{"compound": "lanthanum yttriate (LaYO3)", "space_group": "#8", "method": "LDA", "remark": "doubtful", "directional harmonic mean hole mass ⟨1/mh*⟩⁻¹ [m_0]": 1.742}
{"compound": "HfZrTi2S8", "space_group": "#6", "system": "(001) biaxial strain, ε = -1.2%", "method": "GFN1-xTB (tight binding)", "remark": "doubtful: it relaxed to a cell whose proportions differ from the given one's by over 8%", "directional harmonic mean hole mass ⟨1/mh*⟩⁻¹ [m_0]": 0.868, "E(ε) − E(0) [meV per atom]": 2.237, "average in-plane normal stress (+ tensile, − compressive) [GPa]": -1.635}